First-principles data

According to hybrid DFT (HSE06), the (101) facet of Ca4ZrPd5 in P4/mmm (10.1 Å film) has a DOS within ~0.2 eV of E_F of 0.489 states/eV per atom.
According to SCAN+rVV10, a (001) film of TaNb2 (about 10 Å thick) has a DOS within ~0.2 eV of E_F of 0.931 states/eV per atom.
At the optB88-vdW level, the (101) surface of Y2Sc4Sn3O2 in I4/mmm (4.3 Å film) shows a DOS within ~0.2 eV of E_F of 0.976 states/eV per atom.
According to PBEsol+SOC, a (100) surface slab of SnTe5 (about 11 Å thick) (remark: doubtful) has a DOS within ~0.2 eV of E_F of 0.532 states/eV per atom.
At the HSEsol+SOC level, the (110) facet of IrRh3 in Pmmm (6.6 Å film) shows a DOS within ~0.2 eV of E_F of 0.848 states/eV per atom.
According to DFT (PBEsol), the (001) facet of Ag7Cu2 in P-1 (12.0 Å film) has a DOS within ~0.2 eV of E_F of 0.255 states/eV per atom.
At the DFT (PBEsol) level, the (110) surface of FeCoSb4 in P2/m (5.6 Å film) shows a DOS within ~0.2 eV of E_F of 0.582 states/eV per atom and a largest atomic spin magnetic moment of 0.000 μ_B.
At the BEEF-vdW level, a (10-11) surface slab of Al (about 11 Å thick, with Cu for the outermost Al) shows a DOS within ~0.2 eV of E_F of 0.390 states/eV per atom.
According to DFT (PBEsol), UPt in Cmcm has a DOS within ~0.2 eV of E_F of 2.192 states/eV per atom, a Fermi-surface average of v_F of 1.323 10⁵ m/s and a spin polarisation near the Fermi level of 42.40 %.
According to DFT (PBEsol), Hf3PtCu2Zn3 in P-62m has a DOS within ~0.2 eV of E_F of 0.802 states/eV per atom, a G_VRH of 57.06 GPa, a Young's modulus (Voigt–Reuss–Hill average) of 151.9 GPa, a stiffness matrix element C11 of 235.3 GPa, a stiffness matrix element C12 of 95.69 GPa and a stiffness matrix element C13 of 133.4 GPa.
At the DFT (LDA) level, the (100) facet of YMoO3 in Pnma (11.8 Å film) (remark: not the ground state) shows a DOS within ~0.2 eV of E_F of 0.650 states/eV per atom, a spin polarisation near the Fermi level of 11.34 % and a largest atomic spin magnetic moment of 1.444 μ_B.
At the DFT (LDA) level, the (100) facet of Zr2Te in C2/m (22.8 Å film) shows a DOS within ~0.2 eV of E_F of 0.940 states/eV per atom.
At the BLYP level, Ni2CuIn2 in P3m1 shows a DOS within ~0.2 eV of E_F of 0.553 states/eV per atom.
According to DFT (PBEsol), the (11-20) facet of Ti4AlC2S in P-6m2 (4.7 Å film) has a DOS within ~0.2 eV of E_F of 0.718 states/eV per atom.
According to hybrid DFT (HSE06), the (001) facet of CaRhP in P2_13 (6.1 Å film) has a DOS within ~0.2 eV of E_F of 0.470 states/eV per atom.
At the optB88-vdW level, the (100) facet of ordered Sr0.7Ca0.3 in P-1 (11.1 Å film) (remark: doubtful) shows a DOS within ~0.2 eV of E_F of 1.314 states/eV per atom.